DFT results

## interfacial Si dangling bond (O₂Si back-bonds) at the Si(001)/SiO2 interface, structural model 2, 0.9 Å into the amorphous SiO2 from interface 1, total charge 0, reaction: Si-F + H2O → Si-OH + HF
r2SCAN + harmonic transition-state theory results
remark: one path at one site in one model; only H's modes are counted, with one too many at the saddle; no tunnelling; not checked against measurements
kinetic isotope effect on the forward rate, hydrogen over deuterium (at 125 °C): 1.4
kinetic isotope effect on the forward rate, hydrogen over deuterium (at 400 °C): 1.3